{"formula": "triclinic PbSn2Ge2STe4", "sg": "P1, triclinic", "xc": "DFT-HSE06", "remark": "doubtful: it includes the strain energy of another functional's geometry", "formation energy referenced to the Cm phases of Sn2Ge3STe4 and Sn2Pb3STe4 [meV per atom]": -3.674}